HgPbF6 in R-3, on the lattice of HgCrF6
functional: DFT-HSE06
calculated bandgap energy: 3.2 eV

AgPd2Zn in Fm-3m, no. 225, in the MgPd2Ag lattice
functional: AM05
calculated bandgap energy: 0.0 eV

CO2 in Pa-3, no. 205, under an applied pressure of 1 GPa
functional: HLE17
calculated bandgap energy: 8.5 eV

C14H6Br2O2 in P-1, no. 2, under an applied pressure of 6 GPa
functional: r²SCANh
calculated bandgap energy: 1.6 eV

PdFeLa2Ge4 in Amm2, no. 38, non-spin-polarized
functional: vdW-DF-C09
calculated bandgap energy: 0.0 eV

Ga2CaSr2As4 in C2/m, no. 12
functional: vdW-DF
calculated bandgap energy: 0.0 eV

ordered Cr2FeAl0.5Ga0.5 in Pmmn, no. 59
functional: DFT-HSE06
calculated bandgap energy: 0.0 eV

Cu4NiU in F-43m, no. 216
functional: DFT-HSE06
calculated bandgap energy: 0.5 eV